Calculated properties

With r²SCAN, we obtain for hexagonal Ga2Cu2ZrHf [P-6m2, no. 187] a spectral reflectance R(λ) at 450 nm of 43 %, a spectral reflectance R(λ) at 550 nm of 48 %, a spectral reflectance R(λ) at 633 nm of 52 % and a spectral reflectance R(λ) at 650 nm of 53 %. Calculations on L12 NbRu3 [Pm-3m] with r²SCAN yield a spectral reflectance R(λ) at 450 nm of 72 %, a spectral reflectance R(λ) at 550 nm of 59 %, a spectral reflectance R(λ) at 633 nm of 58 % and a spectral reflectance R(λ) at 650 nm of 60 %.